Simulation summary

[transition-state theory on optB88-vdW//r²SCAN+rVV10] Si(100)-(2×1), with one H on each dimer atom, reaction Si-H* + Mo(MeCp)(CO)2(NO) → Si-Mo(CO)2(NO)* + MeCpH (Mo(MeCp)(CO)2(NO) = dicarbonyl(methylcyclopentadienyl)(nitrosyl)molybdenum), 1.18 nm² cell, gas at 10 Pa (remark: r2SCAN+rVV10 missed its lab check on sticking probabilities; with estimated vibrations): base-10 logarithm of the per-site net rate in s⁻¹ at 150 °C, assuming no competing reactions = -17.9, base-10 logarithm of the per-site net rate in s⁻¹ at 250 °C, assuming no competing reactions = -14.7, base-10 logarithm of the per-site net rate in s⁻¹ at 350 °C, assuming no competing reactions = -12.5, base-10 logarithm of the per-site net rate in s⁻¹ at 450 °C, assuming no competing reactions = -10.9
[transition-state theory on ωB97M-V//r²SCAN+rVV10] amorphous Si3N4 with 4.3 NH2 and 4.3 NH per nm², reaction [C4H11O3Si]* + Mo(CO)6 → [C4H11O3Si]Mo(CO)5* + CO at a full inhibitor layer of butyltrihydroxysilane (bound by Si(nBu)(OH)3 + NH2* → SiC4H11O3* + NH3; 3.4 per nm²), 1.16 nm² cell, gas at 10 Pa (remark: not checked against measurements; from a constrained structure, not a true saddle; its edge-sharing tetrahedra may be unusually reactive; one patch of a glass that a learned potential made; the separated products may be too high; the slab has a lower form; with estimated vibrations): base-10 logarithm of the per-site net rate in s⁻¹ at 150 °C, assuming no competing reactions = -13.4, base-10 logarithm of the per-site net rate in s⁻¹ at 250 °C, assuming no competing reactions = -10.9, base-10 logarithm of the per-site net rate in s⁻¹ at 350 °C, assuming no competing reactions = -9.2
[transition-state theory on rev-vdW-DF2//r²SCAN+rVV10] amorphous Al2O3 with 7.2 OH per 100 Å² of surface, reaction O-H* + Ru(tmm)(CO)3 → O-Ru(CO)3(tmm·H)* (Ru(tmm)(CO)3 = tricarbonyl(trimethylenemethane)ruthenium) at a full inhibitor layer of acetic acid (bound by AcOH + OH* → C2H3O2* + H2O; 5.4 per nm²), at a gas pressure of 10 Pa, in a 1.11 nm² simulation cell (remark: not checked against measurements; a surface atom is drawn up, over an unknown barrier; from a constrained structure, not a true saddle; one patch of a glass that a learned potential made; the final products' energy is unknown; the reference layer relaxed to a lower form; the slab has a lower form; with estimated vibrations): base-10 logarithm of the per-site net rate in s⁻¹ at 150 °C, assuming no competing reactions = -43.6, base-10 logarithm of the per-site net rate in s⁻¹ at 250 °C, assuming no competing reactions = -35.6, base-10 logarithm of the per-site net rate in s⁻¹ at 350 °C, assuming no competing reactions = -30.2
[transition-state theory on HSE06-D3(BJ)//r²SCAN+rVV10] H-terminated Si0.5Ge0.5(100)-(2×1) (one H per dimer atom), reaction Si-H* + PH3 → Si-PH2* + H2, at a gas pressure of 10 Pa, in a 1.22 nm² simulation cell (remark: r2SCAN+rVV10 missed its lab check on sticking probabilities; one random arrangement of the alloy; with estimated vibrations): base-10 logarithm of the per-site net rate in s⁻¹ at 150 °C, assuming no competing reactions = -20.3, base-10 logarithm of the per-site net rate in s⁻¹ at 250 °C, assuming no competing reactions = -16.2, base-10 logarithm of the per-site net rate in s⁻¹ at 350 °C, assuming no competing reactions = -13.4, base-10 logarithm of the per-site net rate in s⁻¹ at 450 °C, assuming no competing reactions = -11.4
[transition-state theory on optB88-vdW//r²SCAN+rVV10] bare Ru(0001) surface, reaction Mo(PhEt)2 → C16H19Mo* + H* (by C-H scission; Mo(PhEt)2 = bis(ethylbenzene)molybdenum), at a gas pressure of 10 Pa, in a 1.01 nm² simulation cell (remark: r2SCAN+rVV10 missed its lab check on sticking probabilities; a structure isn't fully relaxed; crowded by its periodic images; the adsorbed molecule has a nearly broken bond): base-10 logarithm of the per-site net rate in s⁻¹ at 150 °C, assuming no competing reactions = 4.2, base-10 logarithm of the per-site net rate in s⁻¹ at 250 °C, assuming no competing reactions = 4.1, base-10 logarithm of the per-site net rate in s⁻¹ at 350 °C, assuming no competing reactions = 4.1, base-10 logarithm of the per-site net rate in s⁻¹ at 450 °C, assuming no competing reactions = 4.0
[transition-state theory on optB88-vdW//r²SCAN+rVV10] TiN (100), bare, reaction Ru(C6H6)(chd) → Ru(chd)* + C6H6* (Ru(C6H6)(chd) = (benzene)(1,3-cyclohexadiene)ruthenium) at a full inhibitor layer of aniline (bound by aniline → C6H6N* + ½ H2; 4.5 per nm²), less one molecule per cell,, at a gas pressure of 10 Pa, in a 1.78 nm² simulation cell (remark: not checked against measurements; a by-product's leaving isn't counted; from a constrained structure, not a true saddle; its electronic state is in doubt; with estimated vibrations): base-10 logarithm of the per-site net rate in s⁻¹ at 150 °C, assuming no competing reactions = -28.2, base-10 logarithm of the per-site net rate in s⁻¹ at 250 °C, assuming no competing reactions = -23.0, base-10 logarithm of the per-site net rate in s⁻¹ at 350 °C, assuming no competing reactions = -19.4
[transition-state theory on rev-vdW-DF2//r²SCAN+rVV10] bare W(110), reaction [S]* + HfCp(NMe2)3 → NMe2* + [S]Hf(C5H5)(NMe2)2* (HfCp(NMe2)3 = (cyclopentadienyl)tris(dimethylamido)hafnium) at a full inhibitor layer of benzenethiol (bound by PhSH → C6H5* + S* + ½ H2; 2.0 per nm²), 1.48 nm² cell, gas at 10 Pa (remark: not checked against measurements; from a constrained structure, not a true saddle; the product can fall back, so it assumes a further step that takes 1 s; with estimated vibrations): base-10 logarithm of the per-site net rate in s⁻¹ at 150 °C, assuming no competing reactions = -21.1, base-10 logarithm of the per-site net rate in s⁻¹ at 250 °C, assuming no competing reactions = -18.7, base-10 logarithm of the per-site net rate in s⁻¹ at 350 °C, assuming no competing reactions = -18.7
[transition-state theory on optB88-vdW//r²SCAN+rVV10] amorphous SiO2 with 4.1 OH per nm², reaction O-H* + CoCp(CO)2 → O-Co(CO)2* + CpH (CoCp(CO)2 = dicarbonyl(cyclopentadienyl)cobalt), 1.45 nm² cell, gas at 10 Pa (remark: r2SCAN+rVV10 missed its lab check on sticking probabilities; a lower path may exist; one patch of a glass that a learned potential made; other bonds change too; the slab has a lower form): base-10 logarithm of the per-site net rate in s⁻¹ at 150 °C, assuming no competing reactions = -9.9, base-10 logarithm of the per-site net rate in s⁻¹ at 250 °C, assuming no competing reactions = -8.1, base-10 logarithm of the per-site net rate in s⁻¹ at 350 °C, assuming no competing reactions = -6.8, base-10 logarithm of the per-site net rate in s⁻¹ at 450 °C, assuming no competing reactions = -5.9
[transition-state theory on optB88-vdW//r²SCAN+rVV10] bare Mo(110), reaction GaMe3 → GaMe2* + Me* (GaMe3 = trimethylgallium) at a full inhibitor layer of butanethiol (bound by BuSH → C4H9S* + ½ H2; 5.9 per nm²), 1.54 nm² cell, gas at 10 Pa (remark: not checked against measurements; a higher saddle may lie on the way; from a constrained structure, not a true saddle; the inhibitors move aside, over an unknown barrier; the product can fall back, so it assumes a further step that takes 1 s; the top may be a constrained point on the way into the layer; with estimated vibrations): base-10 logarithm of the per-site net rate in s⁻¹ at 150 °C, assuming no competing reactions = -32.7, base-10 logarithm of the per-site net rate in s⁻¹ at 250 °C, assuming no competing reactions = -29.2, base-10 logarithm of the per-site net rate in s⁻¹ at 350 °C, assuming no competing reactions = -26.8
[transition-state theory on rev-vdW-DF2//r²SCAN+rVV10] bare TiSi2(001) in the C54 phase, reaction HfCpCl3 → Hf(C5H5)Cl2* + Cl* (HfCpCl3 = trichloro(cyclopentadienyl)hafnium), at a gas pressure of 10 Pa, in a 1.57 nm² simulation cell (remark: this method missed its lab check on sticking probabilities; an upper limit; includes a rearrangement of the surface; no saddle was found; other bonds change too; the slab has a lower form): base-10 logarithm of the per-site net rate in s⁻¹ at 150 °C, assuming no competing reactions = 4.1, base-10 logarithm of the per-site net rate in s⁻¹ at 250 °C, assuming no competing reactions = 4.1, base-10 logarithm of the per-site net rate in s⁻¹ at 350 °C, assuming no competing reactions = 4.1, base-10 logarithm of the per-site net rate in s⁻¹ at 450 °C, assuming no competing reactions = 4.0
[transition-state theory on rev-vdW-DF2//r²SCAN+rVV10] bare Cu(111) surface, reaction nPrCOOH → C4H7O2* + H* (by O-H scission; nPrCOOH = butanoic acid), at a gas pressure of 10 Pa, in a 0.88 nm² simulation cell (remark: this method missed its lab check on sticking probabilities; assumes that the H is carried off): base-10 logarithm of the per-site net rate in s⁻¹ at 150 °C, assuming no competing reactions = 0.0, base-10 logarithm of the per-site net rate in s⁻¹ at 250 °C, assuming no competing reactions = 0.0, base-10 logarithm of the per-site net rate in s⁻¹ at 350 °C, assuming no competing reactions = 0.1, base-10 logarithm of the per-site net rate in s⁻¹ at 450 °C, assuming no competing reactions = 0.1
[transition-state theory on HSE06-D3(BJ)//r²SCAN+rVV10] amorphous HfO2 with 6.7 OH per 100 Å² of surface, reaction [C4H10O3P]H* + MoCl5 → [C4H10O3P]MoCl4* + HCl at a full inhibitor layer of butylphosphonic acid (bound by BuPO3H2 + OH* → PC4H10O3* + H2O; 3.3 per nm²), at a gas pressure of 10 Pa, in a 1.19 nm² simulation cell (remark: not checked against measurements; an unconfirmed saddle; one patch of a glass that a learned potential made; the separated products may be too high; with estimated vibrations): base-10 logarithm of the per-site net rate in s⁻¹ at 250 °C, assuming no competing reactions = -3.0, base-10 logarithm of the per-site net rate in s⁻¹ at 400 °C, assuming no competing reactions = -2.5, base-10 logarithm of the per-site net rate in s⁻¹ at 550 °C, assuming no competing reactions = -2.1
[transition-state theory on ωB97M-V//r²SCAN+rVV10] amorphous MoO3 with 4.1 OH per nm² (a model of molybdenum's native oxide), reaction O-H* + MoO2Cl2 → O-MoO2Cl* + HCl at a full inhibitor layer of (dimethylamino)trimethylsilane (bound by SiMe3(NMe2) + H* → SiC3H9* + C2H7N; 2.7 per nm²), 1.46 nm² cell, gas at 10 Pa (remark: not checked against measurements; a surface atom is drawn up, over an unknown barrier; from a constrained structure, not a true saddle; one patch of a glass that a learned potential made; the products lie above the transition state; with estimated vibrations): base-10 logarithm of the per-site net rate in s⁻¹ at 250 °C, assuming no competing reactions = -0.3, base-10 logarithm of the per-site net rate in s⁻¹ at 400 °C, assuming no competing reactions = -0.5, base-10 logarithm of the per-site net rate in s⁻¹ at 550 °C, assuming no competing reactions = -0.6
[transition-state theory on optB88-vdW//r²SCAN+rVV10] amorphous TiO2 with 4.1 OH per nm², reaction Ru(tmm)(CO)3 → Ru(tmm)(CO)2* + CO (Ru(tmm)(CO)3 = tricarbonyl(trimethylenemethane)ruthenium) at a full inhibitor layer of 3-hexyne (bound by hexyne + H* → C6H11*; 2.7 per nm²), 1.46 nm² cell, gas at 10 Pa (remark: not checked against measurements; no saddle was found; one patch of a glass that a learned potential made; the products lie above the transition state; with estimated vibrations): base-10 logarithm of the per-site net rate in s⁻¹ at 150 °C, assuming no competing reactions = -21.6, base-10 logarithm of the per-site net rate in s⁻¹ at 250 °C, assuming no competing reactions = -17.4, base-10 logarithm of the per-site net rate in s⁻¹ at 350 °C, assuming no competing reactions = -14.6
[transition-state theory on HSE06-D3(BJ)//r²SCAN+rVV10] Cu native-oxide surrogate, Cu2O(100) with 5.6 bridging OH per square nanometer, reaction Hf(NMe2)4 → Hf(NMe2)3* + NMe2* (Hf(NMe2)4 = tetrakis(dimethylamido)hafnium) at a full inhibitor layer of acetic acid (bound by AcOH + OH* → C2H3O2* + H2O; 5.6 per nm²), at a gas pressure of 10 Pa, in a 1.43 nm² simulation cell (remark: not checked against measurements; a surface atom is drawn up, over an unknown barrier; from a constrained structure, not a true saddle; in the adsorbed product the ligand only bridges to the surface; its electronic state is in doubt; the product can fall back, so it assumes a further step that takes 1 s; with estimated vibrations): base-10 logarithm of the per-site net rate in s⁻¹ at 150 °C, assuming no competing reactions = -49.1, base-10 logarithm of the per-site net rate in s⁻¹ at 250 °C, assuming no competing reactions = -43.5, base-10 logarithm of the per-site net rate in s⁻¹ at 350 °C, assuming no competing reactions = -39.6